Calculations on a surface Zn atom (bonded to 3 O, and to Cl of the adsorbate; 1.7 Å below the adsorbate-free surface's top heavy atom) beside intact adsorbed InCl3 on bare amorphous InGaZnO4 (coverage 0.86 per nm²) with PBEsol ΔSCF on r²SCAN+rVV10 geometries (remark: its lab check passed, but had no case like this; one small patch, and a learned potential made the glass; its calibration, in a metal, may not carry over) yield a core-level Zn 2p3/2 binding energy (from the vacuum level of the adsorbate-free surface, calibrated to one measured line) of 1027.48 eV.
With r²SCAN ΔSCF on r²SCAN+rVV10 geometries, we obtain for a surface Zn atom (bonded to 4 O; 0.8 Å below the surface's top heavy atom; one of 8 alike) of clean wurtzite ZnO(10-10) (remark: its calibration, in a metal, may not carry over) a core-level Zn 2p3/2 binding energy (from the vacuum level, calibrated to one measured line) of 1025.75 eV.
With r²SCAN ΔSCF on r²SCAN+rVV10 geometries, we obtain for a Zn atom (bonded to 3 Ru of the surface) of the adsorbed product of the step ZnEt* → Zn* + Et* (earlier: ZnEt2 dissociates at its bond to Et) on clean (0001) surface of ruthenium (surface coverage 0.99 nm⁻²) (remark: its lab check passed, but had no case like this; its calibration, in a metal, may not carry over; the product may have lower forms) a core-level Zn 2p3/2 binding energy (from the Fermi level, calibrated to one measured line) of 1021.19 eV.
Calculations on a Zn atom (in C2H5Zn; bonded to C, and to 3 Rh of the surface) of reacted ZnEt2 (split into C2H5Zn (on Rh) and C2H5 (on Rh)) on bare Rh(111) (coverage 1.01 per nm²) with r²SCAN ΔSCF on r²SCAN+rVV10 geometries (remark: its lab check passed, but had no case like this; its calibration, in a metal, may not carry over; other products may be lower) yield a core-level Zn 2p3/2 binding energy (from the Fermi level, calibrated to one measured line) of 1020.75 eV.